First-principles data

potassium manganese trichloride (P4/mbm) by r2SCAN meta-GGA => largest atomic moment 4.39 μB, magnetisation 0.00 T, lead of parallel spins over the best other order -63 meV per magnetic atom; vs measured: KMnCl3 (β, Pnma): ordered moment 3.78 μB (for Mn, spiral magnetic structure)
CrSc2MnO6 (P2_1/c) by r2SCAN meta-GGA => largest atomic moment 3.20 μB, magnetisation 0.00 T, lead of parallel spins over the best other order -12 meV per magnetic atom
MnGeF8 (C2/c) by r2SCAN+U (remark: the magnetic order is undecided) => largest atomic moment 2.37 μB, magnetisation 0.00 T, lead of parallel spins over the best other order 0.0 meV per magnetic atom
RuNa2SbO6 (R-3) by r2SCAN meta-GGA => largest atomic moment 1.41 μB, magnetisation 0.00 T, lead of parallel spins over the best other order -227 meV per magnetic atom